Simulation summary

Task: estimate the DFT (r2SCAN) result for TaNb2InC2 (space group No. 160).
Answer: formation energy of the most stable exchange antisite pair 0.22 eV